First-principles data

With LDA, we obtain for a neutral Zn-site vacancy (site 2 of 4) in Mg₃Zn₄S₇ in Cm, no. 8 (simulation box of 42 atoms) (remark: doubtful: the moment doesn't fit the electron count, so bands are partly filled on this k-mesh) a net spin magnetic moment per cell of 1.832 Bohr magnetons and a maximum spin magnetic moment on a single atom of 0.322 Bohr magnetons.
Calculations on substitutional Ni on the Co site in Cr₂CoGaO₆ in R3, no. 146 (x_Ni = 25%) with WC yield a net spin magnetic moment per cell of 25 Bohr magnetons and a maximum spin magnetic moment on a single atom of 2.722 Bohr magnetons.
Calculations on a neutral K-site vacancy in K₂FeGeTe₄ in I-42m, no. 121 (simulation box of 32 atoms) with r2SCAN+rVV10 yield a net spin magnetic moment per cell of 17 Bohr magnetons and a maximum spin magnetic moment on a single atom of 3.567 Bohr magnetons.
Calculations on a neutral Zn-site vacancy (site 2 of 3) in Be₃CdZn₃S₇ in R3m, no. 160 (simulation box of 42 atoms) with r2SCAN+D4 (remark: doubtful: the moment doesn't fit the electron count, so bands are partly filled on this k-mesh) yield a net spin magnetic moment per cell of 0.859 Bohr magnetons and a maximum spin magnetic moment on a single atom of 0.313 Bohr magnetons.
Calculations on neutral Pb on the In site in a sheet of In₂PbF₄ (simulation box of 28 atoms) with LDA (remark: doubtful) yield a net spin magnetic moment per cell of 0.333 Bohr magnetons and a maximum spin magnetic moment on a single atom of 0.226 Bohr magnetons.
Calculations on substitutional Sb on the Cd site (site 3 of 4) in MgCd₂STe₂ in Cm, no. 8 (site fraction 1/12) with GGA-PBEsol (remark: doubtful: the moment doesn't fit the electron count, so bands are partly filled on this k-mesh) yield a net spin magnetic moment per cell of 0.750 Bohr magnetons and a maximum spin magnetic moment on a single atom of 0.235 Bohr magnetons.
Calculations on Mn substituting for In in CuInTe2 in I-42d (10% Mn) with r²SCAN (remark: doubtful: the moment doesn't fit the electron count, so bands are partly filled on this k-mesh) yield a net spin magnetic moment per cell of 4.612 Bohr magnetons and a maximum spin magnetic moment on a single atom of 4.441 Bohr magnetons.
Calculations on substitutional Te on the Cl site in double perovskite cesium sodium lanthanum chloride (site fraction 1/18) with GGA-PBEsol yield a net spin magnetic moment per cell of 1 Bohr magnetons and a maximum spin magnetic moment on a single atom of 0.430 Bohr magnetons.
Calculations on a neutral interstitial H atom in CaCoOS in Cmc2₁, no. 36 (simulation box of 32 atoms) with BEEF-vdW yield a net spin magnetic moment per cell of 0.917 Bohr magnetons and a maximum spin magnetic moment on a single atom of 2.156 Bohr magnetons.
With GGA-PBEsol, we obtain for substitutional Lu on the Sr site in SrCa₃O₄ in Pm-3m, no. 221 (site fraction 1/4) (remark: doubtful: the moment doesn't fit the electron count, so bands are partly filled on this k-mesh) a net spin magnetic moment per cell of 0.777 Bohr magnetons and a maximum spin magnetic moment on a single atom of 0.035 Bohr magnetons.
Calculations on Ta substituting for Zr in AgFeZr2F11 in C2/m (1 in 4) with r2SCAN+rVV10 yield a net spin magnetic moment per cell of 9 Bohr magnetons and a maximum spin magnetic moment on a single atom of 3.560 Bohr magnetons.
Calculations on a neutral Mg-site vacancy in KLiMgO₂ in C2/m, no. 12 (simulation box of 30 atoms) with PBEsol+D3(BJ) yield a net spin magnetic moment per cell of 2 Bohr magnetons and a maximum spin magnetic moment on a single atom of 0.539 Bohr magnetons.
Calculations on substitutional As on the Te site in KHgTlTe in F-43m, no. 216 (site fraction 1/8) with HSE yield a net spin magnetic moment per cell of 1 Bohr magnetons and a maximum spin magnetic moment on a single atom of 0.260 Bohr magnetons.
With r²SCAN, we obtain for substitutional Te on the Cl site (site 2 of 2) in Ag₄Cl₃Br in I-42m, no. 121 (site fraction 1/12) (remark: doubtful) a net spin magnetic moment per cell of 0.333 Bohr magnetons and a maximum spin magnetic moment on a single atom of 0.096 Bohr magnetons.
With GGA-PBEsol, we obtain for a neutral O self-interstitial in Y₂ZnMnO₆ in C2/m, no. 12 (simulation box of 40 atoms) a net spin magnetic moment per cell of 14 Bohr magnetons and a maximum spin magnetic moment on a single atom of 2.488 Bohr magnetons.
Calculations on a neutral Ta-site vacancy in TaSe₂H in R3m, no. 160 (simulation box of 28 atoms) with TPSS (remark: doubtful) yield a net spin magnetic moment per cell of 0.018 Bohr magnetons and a maximum spin magnetic moment on a single atom of 0.229 Bohr magnetons.
With GGA-PBEsol, we obtain for substitutional Pb on the Al site (site 1 of 2) in MnAl₃ in I4/mmm, no. 139 (site fraction 1/27) a net spin magnetic moment per cell of 16.45 Bohr magnetons and a maximum spin magnetic moment on a single atom of 1.993 Bohr magnetons.
Calculations on substitutional Hg on the Ag site (site 2 of 2) in Sc₃PdAg₃O₈ in C2/m, no. 12 (site fraction 1/6) with vdW-DF2 (remark: doubtful) yield a net spin magnetic moment per cell of 0.002 Bohr magnetons and a maximum spin magnetic moment on a single atom of 0.001 Bohr magnetons.
With GGA-PBEsol, we obtain for substitutional Ni on the Te site in tellurium(IV) oxide in P2₁2₁2₁, no. 19 (x_Ni = 25%) (remark: doubtful: the moment doesn't fit the electron count, so bands are partly filled on this k-mesh) a net spin magnetic moment per cell of 1.896 Bohr magnetons and a maximum spin magnetic moment on a single atom of 1.437 Bohr magnetons.
With r2SCAN+rVV10, we obtain for Cl substituting for Br (5-fold site) in Li2MnBr4 in Cmmm (1 in 16) a net spin magnetic moment per cell of 20 Bohr magnetons and a maximum spin magnetic moment on a single atom of 4.598 Bohr magnetons.
With r²SCAN, we obtain for substitutional H on the O site (3-fold site) in C4A3 in I-43m, no. 217 (site fraction 1/26) (remark: doubtful) a net spin magnetic moment per cell of 0.114 Bohr magnetons and a maximum spin magnetic moment on a single atom of 0.001 Bohr magnetons.
With LDA, we obtain for substitutional Nb on the Ge site in zinc metagermanate ilmenite (site fraction 1/8) (remark: doubtful: the moment doesn't fit the electron count, so bands are partly filled on this k-mesh) a net spin magnetic moment per cell of 0.882 Bohr magnetons and a maximum spin magnetic moment on a single atom of 0.494 Bohr magnetons.
Calculations on P substituting for O (site 7 of 8) in LaCuW2O8 in P-1 (1 in 16) with BEEF-vdW yield a net spin magnetic moment per cell of 1 Bohr magnetons and a maximum spin magnetic moment on a single atom of 0.286 Bohr magnetons.
Calculations on substitutional Nb on the Se site (site 1 of 2) in β-selenious anhydride in Pmc2₁, no. 26 (site fraction 1/8) with MS-B86bl yield a net spin magnetic moment per cell of 1 Bohr magnetons and a maximum spin magnetic moment on a single atom of 0.759 Bohr magnetons.
With GGA-PBEsol, we obtain for a neutral Mn-site vacancy in Mn₂Cr₃AlSe₈ in R-3m, no. 166 (simulation box of 28 atoms) a net spin magnetic moment per cell of 31 Bohr magnetons and a maximum spin magnetic moment on a single atom of 4.009 Bohr magnetons.
With SOGGA, we obtain for Co substituting for Mg in chalcopyrite MgSiP2 in I-42d (1 in 16) a net spin magnetic moment per cell of 3 Bohr magnetons and a maximum spin magnetic moment on a single atom of 2.049 Bohr magnetons.
Calculations on substitutional Ge on the In site in Li₂InGaS₄ in I-4, no. 82 (site fraction 1/4) with LDA (remark: doubtful) yield a net spin magnetic moment per cell of 0.064 Bohr magnetons and a maximum spin magnetic moment on a single atom of 0.010 Bohr magnetons.
Calculations on substitutional Cd on the Fe site in La₂FeAlO₆ in I4/m, no. 87 (site fraction 1/4) with GGA-PBEsol (remark: not the ground state) yield a net spin magnetic moment per cell of 14 Bohr magnetons and a maximum spin magnetic moment on a single atom of 3.788 Bohr magnetons.
With SOGGA, we obtain for O substituting for N in a sheet of HfNAt (1 in 8) (remark: doubtful) a net spin magnetic moment per cell of 0.333 Bohr magnetons and a maximum spin magnetic moment on a single atom of 0.034 Bohr magnetons.
With MS1, we obtain for substitutional Ba on the Cs site in Cs₂ZnPo₂ in C2/c, no. 15 (site fraction 1/12) (remark: doubtful: the moment doesn't fit the electron count, so bands are partly filled on this k-mesh) a net spin magnetic moment per cell of 0.778 Bohr magnetons and a maximum spin magnetic moment on a single atom of 0.145 Bohr magnetons.
With r²SCAN, we obtain for substitutional La on the Ta site in wolframite indium orthotantalate in P2/c, no. 13 (site fraction 1/4) a net spin magnetic moment per cell of 2 Bohr magnetons and a maximum spin magnetic moment on a single atom of 0.372 Bohr magnetons.
Calculations on a neutral N vacancy (site 5 of 5) in Al3B2N5 in R3m (40-atom cell) with r2SCAN+rVV10 yield a net spin magnetic moment per cell of 1 Bohr magnetons and a maximum spin magnetic moment on a single atom of 0.063 Bohr magnetons.